{"formula": "gas-phase reaction SnCl(NMe2)3 → SnCl(NMe2)2 + NMe2", "xc": "CCSD(T)//PBE0-D3(BJ)", "remark": "not checked against measurements; the program warned about an electronic state", "bond dissociation energy at 298 K (as an enthalpy) [kJ mol⁻¹]": 240.3}
{"formula": "the gas-phase reaction Cu(acnac) → Cu + acnac", "case": "acnac: 4-methylamino-3-penten-2-onato", "xc": "CCSD(T)//PBE0-D3(BJ)", "remark": "not checked against measurements; the program warned about an electronic state", "bond dissociation energy at 298 K (as an enthalpy) [kJ mol⁻¹]": 364.7}